Computed values

rev-vdW-DF2 run on Al(acac)I2 adsorbed on Al/Co-terminated CoAl(110), acac: acetylacetonate (remark: an adsorbate has partly split; some starts fell apart, so it may be short-lived) finished: shortest adsorbate-to-substrate Al–Co bond distance = 2.39 Å, minimum Al-Al bond length between adsorbate and surface = 2.86 Å, shortest adsorbate-to-substrate I–Co bond distance = 2.57 Å, shortest adsorbate-to-substrate I–Al bond distance = 3.08 Å, longest C–C bond in the adsorbed species = 1.49 Å, r(Al–O) within the adsorbate = 1.83 Å
rev-vdW-DF2 run on decomposition of adsorbed CCHC to adsorbed CHC and adsorbed atomic carbon on the Ru(10-11) surface (remark: this method missed its lab check) finished: Ea from the adsorbed reactant = 0.31 eV